| Crystal | Symmetry | Case | Functional | Remark | Result |
|---|---|---|---|---|---|
| BaF6Sn2 | Immm | - | r2SCAN+rVV10 | doubtful | mh* (harmonic average over directions) 1.875 m_0 |
| Cl6In2NaY | R3 | - | EV93 | - | mh* (harmonic average over directions) 2.400 m_0 |
| AsCaO6Sb | P312 | - | OFR2 | doubtful | mh* (harmonic average over directions) 3.503 m_0 |
| Ba2MgS2Br2 | I4/mmm | - | r2SCAN+D3(BJ) | - | mh* (harmonic average over directions) 0.809 m_0 |
| CdMgP4Sn2 | I-4 | - | MN15-L | - | mh* (harmonic average over directions) 0.346 m_0 |
| Ag2AlCl6Na | R3 | - | PBEsol | - | mh* (harmonic average over directions) 2.924 m_0; Voigt–Reuss–Hill shear modulus 9.86 GPa; isotropic Young's modulus in the Voigt–Reuss–Hill (VRH) scheme 27.00 GPa; elastic stiffness constant C11 55.74 GPa; elastic stiffness constant C12 35.07 GPa |
| Cd2MgO4Zn | P3m1 | - | r2SCAN | - | mh* (harmonic average over directions) 0.610 m_0 |
| HgMg3S2Te2 | R3m | - | r2SCAN | - | mh* (harmonic average over directions) 0.272 m_0 |
| CdO6TeTi | P312 | - | MS0 | doubtful | mh* (harmonic average over directions) 1.687 m_0 |
| FrAgCu2TeSe | C2/m | 2 + 2 superlattice | TASK | - | mh* (harmonic average over directions) 0.706 m_0 |
| Al5InO18Y6 | Cm | - | r2SCAN | doubtful | mh* (harmonic average over directions) 1.774 m_0 |
| AuLuTe2 | R-3m | - | r2SCAN | - | mh* (harmonic average over directions) 0.298 m_0 |
| As2AuCs4Li | C2/m | - | AM05 | doubtful | mh* (harmonic average over directions) 1.408 m_0 |
| Al2Ga3N4P | Imm2 | - | HSE06 | doubtful | mh* (harmonic average over directions) 0.373 m_0 |
| AsBiK2Na4 | Pmm2 | - | HSE06 | doubtful: the gap is so narrow that the bands may be inverted | mh* (harmonic average over directions) 0.160 m_0 |
| LaO2Rb | R3m | - | LDA | doubtful | mh* (harmonic average over directions) 2.736 m_0 |